| Formula | Symmetry | Method | Result | experimental value |
|---|---|---|---|---|
| lithium nickel oxide | P21/m, no. 11 | r²SCAN+U | ρ 4.85 g/cm^3; formation energy with respect to competing phases 7 meV atom⁻¹ | LiNiO2 (layered, R-3m): density = 4.7 g/cm³ |
| IrSi2 | P4/mmm, no. 123 | r²SCAN+rVV10 | ρ 9.20 g/cm^3; cohesive energy 5.89 eV atom⁻¹; total DOS at the Fermi energy 0.391 per eV per atom | - |
| NaZnSnSb | P21 | r²SCAN | ρ 5.11 g/cm^3; formation energy with respect to competing phases 57 meV atom⁻¹; cohesive energy 2.35 eV atom⁻¹ | - |
| CaY3Te3I2 | P3m1 | r²SCAN+rVV10 | ρ 5.39 g/cm^3; formation energy with respect to competing phases 48 meV atom⁻¹; cohesive energy 4.47 eV atom⁻¹; total DOS at the Fermi energy 0.48 per eV per atom | - |
| Zr2MoN2 | I4/mmm | PBEsol | ρ 8.08 g/cm^3; formation energy with respect to competing phases 20 meV atom⁻¹; total DOS at the Fermi energy 0.32 per eV per atom | - |
| BaAg2SiTe4 | I-42m, no. 121 | r²SCAN+rVV10 | ρ 5.88 g/cm^3; formation energy with respect to competing phases 16 meV atom⁻¹; cohesive energy 3.54 eV atom⁻¹ | - |
| Li6Os8Rh7 | P-3m1 | r²SCAN | ρ 13.15 g/cm^3; formation energy with respect to competing phases 30 meV atom⁻¹; cohesive energy 5.43 eV atom⁻¹; total DOS at the Fermi energy 0.59 per eV per atom | - |
| Y5Os2Si | I4/mcm, no. 140 | r²SCAN | ρ 7.18 g/cm^3; formation energy with respect to competing phases 57 meV atom⁻¹; cohesive energy 5.57 eV atom⁻¹; total DOS at the Fermi energy 0.68 per eV per atom | - |
| PbVO3 | P21/m, no. 11 | r²SCAN+U | ρ 6.84 g/cm^3; formation energy with respect to competing phases 2 meV atom⁻¹ | - |
| tin monoxide | P213, no. 198 | r²SCAN+rVV10 | ρ 6.33 g/cm^3; formation energy with respect to competing phases 153 meV atom⁻¹; cohesive energy 4.47 eV atom⁻¹ | SnO (P4/nmm): density = 6.5 g/cm³; SnO (tetragonal, P4/nmm): cohesive energy = 4.3188 eV per atom (0 K) |
| AlSiCN | P3m1 | PBEsol | ρ 3.23 g/cm^3; formation energy with respect to competing phases 34 meV atom⁻¹ | - |
| Y2Os3Ge5 | C2/c, no. 15 | r²SCAN | ρ 10.33 g/cm^3; formation energy with respect to competing phases -40 meV atom⁻¹; cohesive energy 5.70 eV atom⁻¹; total DOS at the Fermi energy 0.31 per eV per atom | - |
| BeCN2 | Cc | rev-vdW-DF2 | ρ 2.23 g/cm^3; formation energy with respect to competing phases 25 meV atom⁻¹ | - |
| In2MoN4 | Fd-3m, no. 227 | r²SCAN+rVV10 | ρ 7.12 g/cm^3; formation energy with respect to competing phases 153 meV atom⁻¹; cohesive energy 4.50 eV atom⁻¹ | - |
| MgAlF5 | Immm, no. 71 | r²SCAN | ρ 3.07 g/cm^3; formation energy with respect to competing phases 46 meV atom⁻¹; cohesive energy 5.19 eV atom⁻¹ | - |
| ordered InAs0.25P0.75 | I-42m, no. 121 | r²SCAN+rVV10 | ρ 4.99 g/cm^3; formation energy with respect to competing phases 3 meV atom⁻¹; cohesive energy 3.39 eV atom⁻¹ | - |